formula & symmetry & theory & result \\
\hline
Cd$_2$Hg$_2$MgTe$_5$ & I$\bar{4}$m2 & Boltzmann equation in r2SCAN+rVV10 & fraction of the phonon thermal conductivity carried by interband tunneling at 300 K (r2SCAN BTE) 13.60 %; ratio of κ$_L$ in the most conductive direction to that in the least conductive at 300 K (Boltzmann transport, r²SCAN) 1.50; r2SCAN BTE phonon thermal conductivity κ$_{ph}$ in the direction of poorest heat conduction at 300 K 0.50 W m⁻¹ K⁻¹; average phonon broadening relative to mode frequency at 300 K from the BTE with the r2SCAN functional 5.80 %; lattice thermal conductivity (κ$_{xx}$ + κ$_{yy}$ + κ$_{zz}$)/3 at 300 K (r2SCAN, BTE) 0.66 W m⁻¹ K⁻¹ \\
Ga$_3$SrGe & I4mm & r2SCAN+rVV10 & ΔE$_f$ -0.42 eV per atom \\